First-principles data

| Formula | Case | Functional | Remark | Result |
|---|---|---|---|---|
| Cl at the asymmetric 104° grain boundary (2 -3 5)/(-1 0 -1) in MnP-type NiSi | lowest arrangement found, 3.16 solute atoms per nm² | r2SCAN | the solute changed the boundary's structure; a lower structure may exist | closest Cl-Si approach 2.08 Å; avg. Bader charge (Cl solutes) -0.64 e; average Voronoi volume of the Cl solute atoms 20.2 Å³ |
| Cl substituting for Si at the Σ11 (113)[1-10] symmetric tilt grain boundary in fluorite CoSi2 | 1.07 solute atoms per nm² | r2SCAN | - | closest Cl-Si approach 2.22 Å; closest Cl-Co approach 2.22 Å; normal expansion relative to the clean grain boundary 0.06 Å |